Crystal & Case & Functional & Remark & ¹⁷O quadrupolar coupling constant C_Q [MHz] \\
\hline
amorphous InGaZnO4 of low density (4.75 g/cm³) & O atom (bonded to 1 In, 2 Ga and 1 Zn at 1.89 to 2.27 Å), defect-free, quenched sample 3 & LAK on r²SCAN geometries & such values missed their lab check; a learned potential made the glass & -3.18 \\